DFT results

Ru(EtCp)2 adsorbed on a free monolayer of h-BN, coverage 0.74 per nm², intact by r2SCAN+rVV10 -> deformation energy of the substrate 0.00 eV, adsorbate preparation energy 0.00 eV, interaction energy of the deformed adsorbate and surface -0.68 eV, nonlocal dispersion contribution to the adsorption energy -0.48 eV
NO adsorbed on the hydroxylated bixbyite Y2O3 (111) surface (3.1 bridging OH nm⁻²), 0.52 intact molecules per nm² by r2SCAN+rVV10 -> deformation energy of the substrate 0.47 eV, adsorbate preparation energy 0.59 eV, interaction energy of the deformed adsorbate and surface -1.69 eV, nonlocal dispersion contribution to the adsorption energy -0.15 eV, change in zero-point energy upon adsorption 0.05 eV, maximum harmonic frequency of the adsorbate 1313 cm⁻¹
SiMe3(NMe2) adsorbed on fluorinated wurtzite ZnO(10-10), with 11.9 F per nm², 0.75 intact molecules per nm² by r2SCAN+rVV10 (remark: the surface is metastable, as it has a lower form; a bond of the surface opens) -> deformation energy of the substrate 1.00 eV, adsorbate preparation energy 0.22 eV, interaction energy of the deformed adsorbate and surface -2.84 eV, nonlocal dispersion contribution to the adsorption energy -0.41 eV
HNMe2 adsorbed on bare In0.5Ga0.5As(110), 0.69 intact molecules per nm² by r2SCAN+rVV10 (remark: the alloy is an ordered stand-in) -> deformation energy of the substrate 0.25 eV, adsorbate preparation energy 0.04 eV, interaction energy of the deformed adsorbate and surface -1.75 eV, nonlocal dispersion contribution to the adsorption energy -0.27 eV
SiMe3(OMe) adsorbed on amorphous SiO2 with 4.1 OH per nm², coverage 0.69 per nm², intact by r2SCAN+rVV10 (remark: one small patch, and a learned potential made the glass; the surface is metastable, as it has a lower form) -> deformation energy of the substrate 0.10 eV, adsorbate preparation energy 0.06 eV, interaction energy of the deformed adsorbate and surface -1.20 eV, nonlocal dispersion contribution to the adsorption energy -0.45 eV
clean monoclinic HfO2(-111) substrate after SiH2 adsorption, 0.76 intact molecules per nm² by r2SCAN+rVV10 (remark: a bond of the surface opens) -> deformation energy of the substrate 5.83 eV, adsorbate preparation energy 0.11 eV, interaction energy of the deformed adsorbate and surface -7.93 eV, nonlocal dispersion contribution to the adsorption energy -0.22 eV, change in zero-point energy upon adsorption 0.24 eV, maximum harmonic frequency of the adsorbate 2245 cm⁻¹
2,2,6,6-tetramethyl-3,5-heptanedione (enol) adsorbed on Si0.5Ge0.5(100)-(2×1), with one H on each dimer atom, 0.41 intact molecules per nm² by r2SCAN+rVV10 (remark: one random arrangement of the alloy; at best metastable, as a reacted form is lower in r2SCAN+rVV10) -> deformation energy of the substrate 0.01 eV, adsorbate preparation energy 0.00 eV, interaction energy of the deformed adsorbate and surface -0.53 eV, nonlocal dispersion contribution to the adsorption energy -0.43 eV
MoOCl4 on OH/H-terminated Si(100)-(2×1), one of each per dimer, with the OH groups all on one side of the dimer row, 0.85 intact molecules per nm² by r2SCAN+rVV10 (remark: the gap nearly closes, so it's sensitive to the cell and method; at best metastable, as a reacted form is lower in r2SCAN+rVV10) -> deformation energy of the substrate 0.24 eV, adsorbate preparation energy 0.25 eV, interaction energy of the deformed adsorbate and surface -1.82 eV, nonlocal dispersion contribution to the adsorption energy -0.46 eV, change in zero-point energy upon adsorption 0.01 eV, maximum harmonic frequency of the adsorbate 1046 cm⁻¹
SiCl4/MgO(100) adsorption system with a bare substrate, 0.71 intact molecules per nm² by r2SCAN+rVV10 (remark: a bond of the surface opens) -> deformation energy of the substrate 1.35 eV, adsorbate preparation energy 3.74 eV, interaction energy of the deformed adsorbate and surface -6.65 eV, nonlocal dispersion contribution to the adsorption energy -0.44 eV, change in zero-point energy upon adsorption 0.03 eV, maximum harmonic frequency of the adsorbate 842 cm⁻¹
phenol adsorbed on bare RuAl(110), 1.00 intact molecules per nm² by r2SCAN+rVV10 -> deformation energy of the substrate 0.37 eV, adsorbate preparation energy 1.16 eV, interaction energy of the deformed adsorbate and surface -3.42 eV, nonlocal dispersion contribution to the adsorption energy -0.67 eV
NH3 adsorption complex on OH-covered amorphous Al2O3, with 7.2 OH groups/nm², 0.90 intact molecules per nm² by r2SCAN+rVV10 (remark: one small patch, and a learned potential made the glass; the surface is metastable, as it has a lower form) -> deformation energy of the substrate 0.42 eV, adsorbate preparation energy 0.01 eV, interaction energy of the deformed adsorbate and surface -1.66 eV, nonlocal dispersion contribution to the adsorption energy -0.13 eV, change in zero-point energy upon adsorption 0.13 eV, maximum harmonic frequency of the adsorbate 3573 cm⁻¹
W(CO)6 adsorbed on chlorinated rutile TiO2(110), with 2.6 terminal Cl and 2.6 bridging Cl per nm², coverage 0.87 per nm², intact by r2SCAN+rVV10 -> deformation energy of the substrate 0.11 eV, adsorbate preparation energy 0.06 eV, interaction energy of the deformed adsorbate and surface -1.07 eV, nonlocal dispersion contribution to the adsorption energy -0.51 eV
EtCOOH adsorbed on bare Cu(111), 1.14 intact molecules per nm² by r2SCAN+rVV10 -> deformation energy of the substrate 0.05 eV, adsorbate preparation energy 0.08 eV, interaction energy of the deformed adsorbate and surface -0.85 eV, nonlocal dispersion contribution to the adsorption energy -0.29 eV
SiMe3F adsorbed on β-Si3N4(0001) with 6.0 NH2 and 6.0 NH per nm², 0.67 intact molecules per nm² by r2SCAN+rVV10 -> deformation energy of the substrate 0.01 eV, adsorbate preparation energy 0.01 eV, interaction energy of the deformed adsorbate and surface -0.45 eV, nonlocal dispersion contribution to the adsorption energy -0.27 eV
AlMeCl2 adsorbed on TiN(111), with a full layer of NH in the places of the next N, coverage 1.08 per nm², intact by r2SCAN+rVV10 (remark: an idealized termination) -> deformation energy of the substrate 1.03 eV, adsorbate preparation energy 1.05 eV, interaction energy of the deformed adsorbate and surface -3.77 eV, nonlocal dispersion contribution to the adsorption energy -0.43 eV
atomic Cl adsorbed on a free monolayer of MoSe2, coverage 0.66 per nm² by r2SCAN+rVV10 -> deformation energy of the substrate 0.02 eV, interaction energy of the deformed adsorbate and surface -1.03 eV, nonlocal dispersion contribution to the adsorption energy -0.12 eV, change in zero-point energy upon adsorption 0.01 eV, maximum harmonic frequency of the adsorbate 244 cm⁻¹